Simulation summary

HSE06 gives vacant O site near the boundary between HfO2 and GaN(0001) (N-face (000-1) GaN/a-HfO2 interface 2, site 1.9 Å into the HfO2, bonded to 2 Hf) (remark: one site in one model; one charge is only metastable; the glass itself may hold the carrier; a nearby site is lower; a lower state of another sort isn't counted; includes a wider rearrangement of the stack; not converged with the cell's size; a lower structure may be missing; this method missed its lab check; includes rebonding) a vertical charge transition level above the GaN VBM (charge +1 → +2) of 1.58 eV, an E(q = +2, geometry of q = +1) − E(q = +2, relaxed geometry) of 2.27 eV and a configuration-coordinate difference ΔQ between the +2 and +1 charge states of 21.1 amu^½ Å. HSE06 gives interstitial O near the interface of SiO2 on the polar faces of GaN (0.2 Å into the GaN from interface 1, the Ga face, (0001), of GaN against SiO2, bonded to 4 Ga at charge +2, bonded to 3 Ga at charge -2) (remark: one site in one model; not converged with the cell's size; its depth differs with its charge; this method missed its lab check) a vertical charge transition level above the GaN VBM (charge -1 → -2) of 3.91 eV, an E(q = -2, geometry of q = -1) − E(q = -2, relaxed geometry) of 1.26 eV, a vertical charge transition level above the GaN VBM (charge -2 → -1) of 1.49 eV, an E(q = -1, geometry of q = -2) − E(q = -1, relaxed geometry) of 1.16 eV and a configuration-coordinate difference ΔQ between the -1 and -2 charge states of 3.0 amu^½ Å.